Calculated properties

[MACE-MPA-0 (machine-learned potential)] monoclinic Al₄CdSb₃AsSe (Pm): mean atomic volume = 28.4 Å³/atom
[r2SCAN meta-GGA] tetragonal Mo₄WTi₅Ta₂ (I4/mmm): mean atomic volume = 16.3 Å³/atom
[DFT (PBEsol)] trigonal MgBa₂F₆ (P3̄m1), (101̄0) face, 5.0 Å thick: E_surf = 0.68 J/m2
[r2SCAN meta-GGA] orthorhombic ordered RbCl₀.₂I₀.₈ (Immm): reciprocal of the direction-averaged inverse hole effective mass = 1.467 m₀
[r2SCAN meta-GGA] tetragonal Ga₃Cu₄PtY₂ (P4̄m2), neutral point defect Ga_{Y}, 30-atom simulation cell: density of states within about 0.4 eV of the Fermi energy = 0.449 states/eV per atom
[HSE06 hybrid DFT] Ba3GeO (Pnma), (100) surface, 15.1 Å film: ionization potential = 1.78 eV
[PET-OMat-S (machine-learned potential)] L12 Pt3In (Pm-3m), Nb substituting for In, 1 in 8: energy of substitution = -1.82 eV
[BLYP] trigonal ordered Rb₀.₅K₀.₅SnBi (P3m1), neutral point defect V_{Bi} (site 1 of 2), 24-atom simulation cell (remark: doubtful): total magnetic moment per cell = 1 μB
[DFT (PBEsol)] monoclinic RhCo₃Mg₂Ca₄ (C2): mean atomic volume = 20.2 Å³/atom
[r2SCAN meta-GGA] monoclinic ordered Ta₀.₅Nb₀.₅AlF₅ (C2/m) (remark: doubtful: the cell and its end members may not have kept one structure): E_mix (ref. NbAlF₅ and TaAlF₅, both Immm) = 15.37 meV/atom
[r2SCAN meta-GGA] tetragonal CsF₂ (I4/mmm), (001) face, 14.2 Å thick: E_surf = 0.10 J/m2
[r2SCAN meta-GGA] D019 Fe₃Ge (P6₃/mmc), point defect Ni_{Fe}, dopant: Ni, 5.56%: unit-cell edge length a = 5.161 Å, c-axis length = 4.227 Å, doped-site bond distance d_avg, averaged over the 12 nearest neighbours = 2.576 Å, atomic volume change ΔΩ/Ω_0 = -0.373 %
[v2-sregTM] rhombohedral WZr₃HfC₅ (R3m): density of states within about 0.4 eV of the Fermi energy = 0.230 states/eV per atom
[DFT (PBEsol)] trigonal Co₂Ru₃ (P3̄m1), (101̄0) face, 9.1 Å thick: E_surf = 2.96 J/m2
[MACE-MPA-0 (machine-learned potential)] KBaSb (F-43m), Te substituting for Sb, 1 in 8: energy of substitution = -1.39 eV
[HSE06 hybrid DFT] In2Ga6P3As5 (P1), neutral In-on-Ga antisite (site 3 of 6), 32-atom cell, from the pure elements (remark: doubtful: it includes the strain energy of another functional's geometry): ΔE_f = 0.44 eV